First-principles data

Compound; Space group; Case; Method; Remark; Result
CoNiW2P4; P-3m1; (11-20) surface, 8.2 Å film; HISS; -; DOS near EF (about ±0.2 eV) 0.355 states/eV per atom
orthorhombic Cu2InSn; Pmmn; (100) surface, 8.1 Å slab; rMS-RPBEl; doubtful; DOS near EF (about ±0.2 eV) 0.456 states/eV per atom
GdHg; -; slab cut parallel to the (110) plane, thickness ≈ 13 Å, La substituted for the outermost Gd; DFT-HSE06; -; "DOS near EF (about ±0.2 eV) 0.714 states/eV per atom; DOS spin polarization near EF 5.99 %; largest on-site spin moment 7.438 μB"
TaMoN; P4/nmm; (110) surface, 6.5 Å film; DFT-r2SCAN; -; DOS near EF (about ±0.2 eV) 0.495 states/eV per atom